{"compound": "lead silicide PbSi5", "space_group": "C2/m", "method": "DFT-PBEsol", "average distance from the Pb site to its 4 nearest neighbors [Å]": 2.623}